Calculated properties

Within DFT (r2SCAN), a phosphorus-site vacancy complexed with magnesium on the gallium site in 3C-GaP (charge state +2) is found to have an average partial charge from Bader analysis of 3 phosphorus atoms 3.0 Å away from the defect center of -1.10 e, an average partial charge from Bader analysis of 3 gallium atoms 3.6 Å away from the defect center of 0.73 e, an average partial charge from Bader analysis of 4 phosphorus atoms 4.1 Å away from the defect center of -0.79 e, an average partial charge from Bader analysis of 3 gallium atoms 4.7 Å away from the defect center of 0.80 e and an average partial charge from Bader analysis of 3 phosphorus atoms 5.0 Å away from the defect center of -0.79 e.